First-principles data

substitutional F at the O site in amorphous InGaZnO4 quenched at 270 K/ps, at an O site originally bonded to Zn at 1.87 Å, Zn at 1.98 Å, In at 2.08 Å, In at 2.22 Å / HISS (remark: a learned potential made the glass; not checked against measurements; one site in one model; includes a lasting rearrangement of the glass) / Ec − ε(+1/-1): -0.45 eV